Simulation summary

| Crystal | Symmetry | System | Method | Remark | Result |
|---|---|---|---|---|---|
| monoclinic hafnium(IV) oxide | P2<sub>1</sub>/c | Fe<sub>Hf</sub>, charge 0, spin 2, about C1 symmetry, nucleus: O with 1 Fe at 2.03 Å and 3 Hf at 2.18 to 2.30 Å, 2.03 Å from the atom with the most spin | PBEsol on HSE06 geometries | the ground state is unsure | isotropic part of the ¹⁷O hyperfine tensor -3.26 MHz; ¹⁷O axial hyperfine parameter b with A∥ = a + 2b 1.11 MHz; nuclear quadrupole coupling constant of ¹⁷O -3.63 MHz; site spin magnetisation (Voronoi-cell integration) 0.022 electrons |
| CH<sub>3</sub>CH<sub>2</sub>C(O)CHCCHCHCH* + O* -> CH<sub>3</sub>CHC(O)CHCCHCHCH* + OH* on Ru (0001) | - | - | rev-vdW-DF2 | the barrier may be too low, as DFT didn't follow the whole path | transition-state C–H bond length for the bond being broken 1.58 Å; r(H···O) of the newly forming bond in the transition structure 1.11 Å; magnitude of the imaginary vibrational wavenumber at the saddle point, slab kept rigid 543 cm^-1; q<sub>ads</sub>(TS), net Bader charge -1.82 e; ZPE correction to the forward barrier -0.13 eV |
| •Si≡(Ge,O,Si) dangling bond near the interface of the HfO<sub>2</sub>/SiO<sub>2</sub>/Si<sub>0.75</sub>Ge<sub>0.25</sub>(001) stack with the Si<sub>0.75</sub>Ge<sub>0.25</sub> strained to Si | - | 0.6 Å into the Si0.75Ge0.25 from interface 1, the upper (001) face of Si0.75Ge0.25 against SiO2, total charge -1, reaction: Si-H + H in a bond of the channel → bare Si + H2 | HISS + transition-state theory with a kT/h prefactor | one path at one site in one model; the bonds that change differ from those named; an end point may not be fully relaxed; more than one step, with one saddle converged; the same calculation in HSE06 missed its lab check | log10(k<sub>forward</sub> [s⁻¹]), ZPE included, at 125 °C 10.9; log10(k<sub>forward</sub> [s⁻¹]), ZPE included, at 400 °C 11.9; base-10 logarithm of the reverse rate constant (s⁻¹) including zero-point energy at 125 °C -2.8; base-10 logarithm of the reverse rate constant (s⁻¹) including zero-point energy at 400 °C 3.9 |
| elementary step SiF<sub>2</sub>CH<sub>3</sub>* + * → SiFCH<sub>3</sub>* + F* on W(110) | - | - | harmonic transition-state theory on r²SCAN+rVV10//rev-vdW-DF2 | the same calculation in rev-vdW-DF2 missed its lab check on barriers | lg(k<sub>fwd</sub>/s⁻¹) at 200 °C 6.9; lg(k<sub>fwd</sub>/s⁻¹) at 300 °C 8.0; lg(k<sub>fwd</sub>/s⁻¹) at 400 °C 8.7; log₁₀(k_−1/s⁻¹), reverse step, per site with θ = 1 for each reacting adsorbate, T = 300 °C 8.8 |
| gaseous La(vinyl)Cl2 | - | name: dichloro(vinyl)lanthanum | PBE0-D3(BJ)//ωB97X-D3(BJ) | not checked against measurements | first vertical ionization energy 9.32 eV; adiabatic IP (cation undergoes rearrangement) 8.16 eV; vertical electron affinity 0.98 eV; adiabatic electron affinity 1.09 eV; vertical detachment energy of the anion 1.26 eV |
| dissociative electron attachment to gas-phase GaF<sub>2</sub>(NH<sub>2</sub>) yielding F⁻ and GaF(NH<sub>2</sub>) | - | - | PBE0-D3(BJ)//ωB97X-D3(BJ) | not checked against measurements | thermodynamic energy threshold E<sub>thr</sub> at 0 K 2.02 eV |
| gas-phase dissociation SiH(OEt)2 → SiH(OEt) + OEt | - | - | ωB97M-V//ωB97X-D3(BJ) | not checked against measurements; a structure keeps a stray imaginary mode | energy required to break the bond at T = 0 K 3.11 eV |
| vacant O site in amorphous In–Ga–Zn oxide (In:Ga:Zn = 1:3:6) | - | structure 8, 154 atoms per cell | r²SCAN + transition-state theory | a learned potential made the glass; not checked against measurements | Arrhenius activation energy of the defect diffusivity (q = +2, 100–400 °C) 1.07 eV; log10 of the frequency factor D<sub>0</sub> for diffusion in cm²/s, charge +2, 100–400 °C -2.0 |